Crystal  Symmetry  Case  Method  Remark  Result
MgZr2  R-3m  (0001) surface, ending in half a plane of Mg over Zr  r2SCAN meta-GGA  -  surface energy 1.34 J/m²
rhombohedral HfSe2O6  R3  -  r²SCAN+rVV10  -  nearest-neighbour bond length d(Se–O) 1.70 angstrom; nearest-neighbour bond length d(Hf–O) 2.07 angstrom
monoclinic ZrO2  -  Cl_i migration, q=+1  RPA+ on HSE06's orbitals  The r2SCAN search in 96 sites also met a path whose top is at only about 1.2 eV; this method missed its lab check  energy barrier for diffusion within the (1 0 0) plane 1.67 eV
La3BeAlS7  P63  Pr on La's site  r²SCAN with HSE06 band edges  4f levels left out  ε(+/0) − Ev 0.01 eV; Ec − ε(+/0) 3.00 eV
chalcopyrite CuAlSe2  I-42d  self-trapped hole  r2SCAN meta-GGA  no self-trapped carrier was found  polaron binding energy 0.00 eV
tetragonal Nd-Ni-Sn compound NdNi2Sn2  P4/nmm  (101) slab, Nd-terminated, with NiSn beneath  r2SCAN meta-GGA  -  surface energy 1.31 J/m²
Ta2VO6  P42/mnm  (100) surface, ending in 2 O over O, from the bulk band edges  r²SCAN+U  -  electron affinity χ 5.04 eV
double perovskite RuGdSr2O6  -  (010) slab, O-terminated, with O and Sr beneath, from the bulk band edges  r2SCAN meta-GGA  -  VBM depth below vacuum 5.43 eV
rhombohedral BiSbTe3  R3m  Bi_Sb + Sb_Bi antisite pair, charge: 0  r²SCAN+rVV10  -  total energy change on exchanging the positions of two nearby atoms -0.03 eV
rhombohedral CuSbS3  R-3  Sb_S center, in the growth that favours it most  r²SCAN+rVV10 with HSE06 band edges  further charges may be stable  formation energy in the +3 charge state with the Fermi level at the valence band maximum 0.98 eV; formation energy in the +2 charge state with the Fermi level at the valence band maximum 1.24 eV; formation energy in the +1 charge state with the Fermi level at the valence band maximum 1.65 eV; formation energy in the 0 charge state with the Fermi level at the valence band maximum 2.42 eV
tetragonal SnGeO4  I4_1md  Al_Sn center  r²SCAN with HSE06 band edges  further charges may be stable  zero-phonon energy for electron capture at a centre of charge 0 2.13 eV; relaxation energy E_rel (electron capture, initial charge 0) 1.04 eV; mean phonon energy Eph for capture of an electron by the 0 charge state 64 meV; lower bound on the Huang–Rhys factor S for electron capture in charge state 0 16.2; classical barrier for nonradiative electron capture in the 0 charge state 0.29 eV; vertical emission energy for radiative electron capture by the 0 state 1.09 eV
orthorhombic strontium palladium oxide (SrPdO3)  C222_1  (010) slab, terminated by half a layer of Sr2O2, with 2 O beneath  r2SCAN meta-GGA  -  energy of filled surface states above the top of the valence band 0.26 eV; empty surface state depth below EC 0.21 eV; average surface stress (fxx + fyy)/2 (positive in tension) 0.3 N/m
rutile GeO2  P4_2/mnm  V_O-V_Ge associate  HSE06 hybrid DFT  v_Ge–v_O can rearrange into a lower defect; v_Ge(-4) may not be converged; v_Ge can rearrange into a lower defect  complex binding energy for V_Ge[4−] + V_O[2+] ⇌ (V_Ge-V_O)[2−] (energy cost of separating the pair) 4.53 eV
tetragonal MgAg2SiS4  I-4  V_Mg center, in the growth that favours it most  r²SCAN with HSE06 band edges  further charges may be stable  defect formation enthalpy with the Fermi energy at midgap 0.54 eV
orthorhombic Pr-Ni-Sn compound Pr2Ni2Sn  Immm  (001) slab, Pr-terminated, with Ni2Sn beneath  r2SCAN meta-GGA  -  average surface stress (fxx + fyy)/2 (positive in tension) 2.2 N/m
Pb2Bi2Se2S3  P-3m1  -  r²SCAN+rVV10  -  single-layer electron affinity 4.96 eV; monolayer thickness excluding van der Waals radii 13.73 angstrom; relaxation strain of the exfoliated layer -0.2 %; bulk interlayer spacing 16.52 angstrom; closest atomic contact between neighboring layers 3.70 angstrom